{"compound": "TiN/Al0.67Sc0.33N/TiN stack in short circuit ((0001)-oriented wurtzite film, Ti-terminated (111) electrodes)", "system": "8 cation planes thick, ordered alloy with zigzag chains of the rarer cation, rock-salt TiN strained to fit the film, single domain, with 1/3 O added for each outermost cation at its top interface", "method": "LDA on r2SCAN+rVV10 geometries", "remark": "not checked against measurements; the electrode is strained by up to 5.6%; an interface reacted; sensitive to spin; carriers spilled into the film in r2SCAN+rVV10, so barriers and fields reflect a pinned band edge, not the interface; such voltages were far off in lab checks, mostly with the wrong sign", "built-in voltage (top electron barrier minus bottom, at zero displacement field) [V]": -0.48}
{"compound": "shorted FeCAP made of (001)-oriented Pca21 Hf0.5Zr0.5O2 and (100)-oriented, oxygen-terminated RuO2 electrodes", "system": "8 cation planes thick, ordered alloy, rutile RuO2 strained to fit the film, abrupt single-domain model, polarization counted from cubic fluorite, with 1/2 N added for each outermost cation at its top interface", "method": "TASK on r2SCAN+rVV10 geometries", "remark": "not checked against measurements; sensitive to spin; such voltages were far off in lab checks, mostly with the wrong sign", "built-in voltage (top electron barrier minus bottom, at zero displacement field) [V]": 0.71}
{"compound": "shorted FeCAP made of (001)-oriented Pca21 ZrO2 and Mo(110) electrodes", "system": "8 cation planes thick, bcc Mo strained to fit the film, abrupt single-domain model, polarization counted from cubic fluorite, with 1/2 F added for each outermost cation at its top interface", "method": "TASK on r2SCAN+rVV10 geometries", "remark": "not checked against measurements; such voltages were far off in lab checks, mostly with the wrong sign", "built-in voltage (top electron barrier minus bottom, at zero displacement field) [V]": 0.08}
{"compound": "shorted capacitor of wurtzite AlN (0001) on Pt(111) and under Ti-ended TiN(111)", "system": "8 cation planes thick, fcc Pt and rock-salt TiN strained to fit the film, abrupt single-domain model", "method": "RPBE on r2SCAN+rVV10 geometries", "remark": "not checked against measurements; an electrode reconstructed; such voltages were far off in lab checks, mostly with the wrong sign", "built-in voltage (top electron barrier minus bottom, at zero displacement field) [V]": -0.98}
{"compound": "shorted FeCAP made of (001)-oriented Pca21 Hf0.5Zr0.5O2 and (100)-oriented, oxygen-terminated IrO2 electrodes", "system": "8 cation planes thick, ordered alloy, rutile IrO2 strained to fit the film, abrupt single-domain model, polarization counted from cubic fluorite, with 1/2 N added for each outermost cation at its top interface", "method": "RPBE on r2SCAN+rVV10 geometries", "remark": "not checked against measurements; an electrode reconstructed; such voltages were far off in lab checks, mostly with the wrong sign", "built-in voltage (top electron barrier minus bottom, at zero displacement field) [V]": 0.38}